Computed values

* laurionite-type HPbOI (010), 6.3 Å thick layer: r2SCAN γ_surf 0.28 J/m2
* PdAuAg (100) (C2), 6.9 Å thick layer: BEEF-vdW (remark: doubtful: it includes the strain energy of another functional's geometry) γ_surf 0.91 J/m2
* HfCrSi (Pnma), (010) surface, 3.4 Å film: MACE-MPA-0 (machine-learned potential) γ_surf 2.31 J/m2
* Cu2HfS3 (100) (P21/m), 6.0 Å thick layer: SOGGA (remark: doubtful: it includes the strain energy of another functional's geometry) γ_surf 0.30 J/m2
* TaNbCrRu (110) (P4mm), 4.4 Å thick layer: MACE-MPA-0 (machine-learned potential) γ_surf 2.11 J/m2
* AgAl5 (10-10) (P-3m1), 9.9 Å thick layer: r²SCAN+SOC γ_surf 0.98 J/m2
* CaCuSb (11-20) (P63/mmc), 6.6 Å thick layer: r2SCAN γ_surf 0.97 J/m2
* RbAgF2 (10-10) (R-3m), 3.5 Å thick layer: PET-OMat-S (machine-learned potential) γ_surf 0.18 J/m2
* CaRh2GaGe (100) (I4mm), 10.4 Å thick layer: SG4 (remark: doubtful: it includes the strain energy of another functional's geometry) γ_surf 1.67 J/m2
* Cd2ZnS2Te (11-20) (P3m1), 8.3 Å thick layer: PET-OMAD-S+D3(BJ) (machine-learned potential) γ_surf 0.43 J/m2
* Cs2PdSb2 (010) (Cmcm), 22.6 Å thick layer: LDA (remark: doubtful: it includes the strain energy of another functional's geometry) γ_surf 0.19 J/m2
* Zr2Ta3Si4 (P21/c), (010) surface, 13.6 Å film: MACE-MPA-0 (machine-learned potential) γ_surf 2.42 J/m2
* In2AlAs3 (010) (Imm2), 12.6 Å thick layer: r2SCAN γ_surf 0.60 J/m2
* La5RuSe4 (100) (I4/m), 9.5 Å thick layer: PBEsol γ_surf 0.86 J/m2
* TiTaMo4 (010) (Cmmm), 4.8 Å thick layer: r2SCAN γ_surf 3.87 J/m2
* PdGaAl (I4mm), (100) surface, 10.0 Å film: HSE06 (remark: doubtful: it includes the strain energy of another functional's geometry) γ_surf 1.08 J/m2